Calculations on the etch step *Mg + *OH + HCl(g) + H2O(g) → *Mg-Cl + H2O(g) + H2O(g) (HCl turning OH into H2O, with H2O as the proton's relay) on hydroxylated MgO (111) at a bridging-OH coverage of 13.1 per square nanometre (0.91 nm² cell) with r2SCAN+rVV10 yield a Δμ_⊥ per cell (outward positive, post-step minus pre-step surface, any gas product gone) of -0.48 e Å.
Calculations on Hf₀.₅Zr₀.₅O₂ (polar orthorhombic, Pca2_1) co-doped with Ga on 3.12% and Sc on 3.12% of cation sites, with charge-compensating vacancies on 1.56% of the O sublattice (stress-free, one quasi-random Hf15Zr15GaScO63 cell, single domain, axis 1 the long one and 3 along the polarization as counted from fluorite) with PBEsol (remark: not checked against measurements) yield a piezoelectric stress constant e33 of -1.22 C/m2, a piezoelectric stress constant e31 of -1.35 C/m2, a piezoelectric stress constant e32 of -1.42 C/m2, a piezoelectric stress constant e15 of -0.21 C/m2 and a piezoelectric stress constant e24 of 0.75 C/m2.
With r2SCAN, we obtain for a Zn atom (bonded to 4 O; 3.73 Å from the defect) at interstitial H (charge -1; as H on metal; nearest metals Zn at 1.6 Å, Ga at 2.1 Å, Ga at 2.4 Å, Zn at 3.0 Å and Zn at 3.1 Å) in gallium zinc oxide (amorphous, 1 Ga per 1 Zn) (remark: not checked against measurements; a learned potential made the glass; usually not the lowest form at this charge; without the cell's charged background, about 0.2 eV higher per unit of positive charge; with the core hole its sign may differ) an initial-state Zn 1s core-level shift (CLS) from the mean Zn binding energy in the defect-free film of 0.27 eV and an initial-state chemical shift of the Zn 1s XPS binding energy from the same atom's defect-free value of -0.04 eV.
With r2SCAN, we obtain for an interstitial Ir in 42% H a-SiC:H (charge +1, mean over cells' lowest sites) (remark: the glass is a bond-switching model) a total spin moment of the cell of 0.0 Bohr magnetons.
Calculations on the first transition state in the aqueous cleavage of the Ge-Si bond of GeH(SiH3)2-SiH3 (a cluster model of SiGe) by OH⁻ with N(CH3)4⁺ (3 further explicit waters, etchant at 1 mol/L, its parts already together, direct path with no adduct; at this point: Ge-O forms, Ge-Si breaks and H transfer) with B3LYP-D4/C-PCM yield a length of the Ge–Si bond to the leaving group of 3.020 Å, an imaginary frequency magnitude of 61 1/cm, a Ge···O distance for the bond being formed of 1.958 Å and a forming bond–leaving group bond angle of 178 deg.
With ωB97M-V//r2SCAN+rVV10, we obtain for the reaction NiCl2* + PMe3(g) → NiCl2(PMe3)* at a top Ni atom (originally bonded to 5 O) on bare NiO(100) surface (1.38 nm² cell) (remark: not checked against measurements) a ΔE of ligand uptake of -1.47 eV.
Calculations on the reaction AlH(Me-amd)* → AlH* + Me-amd* on Al-terminated Ni2Al3(10-11) (Me-amd: N,N'-dimethylacetamidinate) with harmonic transition-state theory on r2SCAN+rVV10//rev-vdW-DF2 (remark: the same calculation in rev-vdW-DF2 missed its lab check on barriers) yield a log10 of the forward rate coefficient in s⁻¹ at 200 °C of 5.3, a log10 of the forward rate coefficient in s⁻¹ at 300 °C of 6.9, a log10 of the forward rate coefficient in s⁻¹ at 400 °C of 8.0 and a log10 of the backward rate constant in site⁻¹ s⁻¹ at 300 °C and unit coverages of 4.1.
With HISS, we obtain for interstitial H complexed with a Si-on-C antisite defect in 4H-silicon carbide (P6₃mc) (on the quasi-cubic site of C, net spin 1 μB at charge 0 and 0 μB at charge -1, in a metastable form at charge 0) (remark: one charge is never the lowest (negative U); this method missed its lab check) a (0/-) thermodynamic transition level above the valence band edge of 1.74 eV and a (0/-) thermodynamic transition level below the conduction band edge of 1.94 eV.
Calculations on the reaction Hf* + 4 F* + 4 SiH4(g) → Hf vacancy + HfH4(g) + 4 SiH3F(g) at a top Hf atom (originally bonded to 6 F) on amorphous HfOF2 (1.39 nm² cell) with r2SCAN+rVV10 (remark: this method missed its lab check on which materials etch; one site of one small amorphous model) yield an overall ΔE per removed atom of 7.95 eV.
Calculations on the aqueous conversion of [ReO3(C3H3O4)(H2O)2] (distorted octahedral, singlet, ligand bound by 1 carboxyl O, protonated at carboxyl O) to [ReO3(C3H3O4)(H2O)] (octahedral, singlet, ligand bound by 2 carboxyl O, protonated at carboxyl O) (balanced by liquid water; ligand, in any protonation state: malonate) with ωB97M-V/SMD//B3LYP-D4 with no outer waters (remark: not checked against measurements) yield a standard ΔG at 25 °C of -7.6 kJ/mol.
With LAK on r2SCAN geometries, we obtain for an In atom (bonded to 5 O; 3.96 Å from the defect) at interstitial H (charge -1; as H on metal; nearest metals In at 1.8 Å, In at 1.9 Å, Zn at 2.7 Å, Zn at 3.4 Å and In at 3.4 Å) in a-In–Ga–Zn–O with cation ratio In:Ga:Zn = 5:1:3 (remark: such values missed their lab check, which had only other elements; a learned potential made the glass; usually not the lowest form at this charge; includes a lasting rearrangement of the glass) an indium-115 quadrupolar coupling C_Q of 287 MHz.
Calculations on Zr replacing Y complexed with Al replacing Y in C-type yttrium oxide (in its lowest form at each charge) with HSE06 (remark: the supercell may bias an open shell's anisotropy; unreliable, as a carrier is only weakly bound; not checked against measurements) yield a lower bound over defect orientations of the formation energy change per unit tensile biaxial strain in the (001) plane, defect charge 0 of 54 meV/%, a largest (most positive or least negative) strain derivative of the formation energy among defect orientations, (001) biaxial tension, q = 0 of 209 meV/%, a rate of change of the formation energy with uniaxial-stress tensile strain along [110], q = 0, lowest value over orientations of -27 meV/% and a dE_f/dε for uniaxial stress ∥ [110] (ε > 0 in tension, q = 0, max. over orientations) of 131 meV/%.
With ωB97M-V/C-PCM//B3LYP-D4, we obtain for aq. HO₂⁻ oxidation of SiH₂(GeH₃)-GeH₃ (Si-Ge bond, cluster model for SiGe) (6 further explicit waters, etchant at 1 mol/L, multistep oxidation) (remark: this method missed its lab check; ωB97M-V's barriers for Ge and SiGe are far above those from measured etch rates) a Δ‡G at 25 °C (greatest increase from the reactants or any preceding local minimum) of 50.3 kJ/mol and a lg(k/s⁻¹) per bond from Eyring theory at 25 °C and c(etchant) = 1 mol/L of 4.0.
Calculations on inward diffusive transport of oxygen at the stepped (211)-oriented Rh surface (the most weakly bound atom of an adsorbed layer of 9.9 O atoms/nm² (7 per cell), with the others left on the surface, from its most stable site on the surface to that up to 2.15 Å deep) with RPBE + harmonic transition-state theory on rescaled rev-vdW-DF2 geometries and vibrations (remark: not checked against measurements; rough, as the saddle is mainly a motion of other atoms; the saddle leads to a state with another adatom moved) yield a lg(k/s⁻¹) at 200 °C of -1.8, a lg(k/s⁻¹) at 300 °C of 0.8 and a lg(k/s⁻¹) at 400 °C of 2.7.
With HSE06-D3(BJ)//r2SCAN+rVV10, we obtain for the reaction Zn-O-H* + InMe3 → Zn-O-InMe2* + CH4 (next cycle's ligand exchange; following O-H* + ZnMe2 → O-ZnMe* + CH4 and then O-ZnMe* + H2O → O-Zn(OH)* + CH4; the grafted Zn is bonded to one O and one OH of the surface) on α-cristobalite SiO2(101) with 4.9 single silanols per nm² (1.63 nm² cell) (remark: not checked against measurements; other bonds change too) an energy of the separated products relative to the separated reactants of -1.59 eV, a reaction energy from isolated reactants to adsorbed products (before desorption) of -1.71 eV and a ΔE for desorption of the volatile product of 0.12 eV.
With PBEsol ΔSCF on HSE06 geometries, we obtain for an N atom (bonded to 1 H at 1.02 Å and 2 Si at 1.72 to 1.74 Å; bonded to the added H; 0.1 Å into the amorphous Si3N4 from the interface) at interstitial H (charge +1; 0.9 Å into the amorphous Si3N4 from the interface) in a stack of Si₃N₄ on (001)-oriented Si (remark: atoms' shifts narrowly missed their lab check; one small model of the interface; a bond of the stack has broken) a ΔBE (N 1s, same atom, with defect minus without) of 0.64 eV, a N 1s initial-state shift referenced to the same atom without the defect of 0.58 eV and a ΔE_B^final(N 1s), screening term only, vs. the same atom without the defect of 0.06 eV.